{"compound": "clean Ir(111) surface after uptake of 11.8 Cl atoms/nm²", "system": "surface unit cell of 0.76 nm²", "method": "rev-vdW-DF2//r²SCAN+rVV10", "remark": "a rebuilt layer, which a real surface needn't reach; r2SCAN+rVV10 missed its lab check on level shifts", "surface work function [eV]": 6.60, "Φ(modified) − Φ(unmodified) [eV]": 0.83}